## Σ13 (31-40)[0001] symmetric tilt grain boundary in hcp Hf
r2SCAN results
remark: may depend on the cell's size
smallest distance between two Hf atoms: 2.84 angstrom

## the (211) twin boundary in monoclinic HfO2
r2SCAN results
remark: may depend on the cell's size
smallest Hf-Hf interatomic spacing: 3.14 angstrom
minimum Hf-O distance: 1.95 angstrom
smallest O-O interatomic spacing: 2.33 angstrom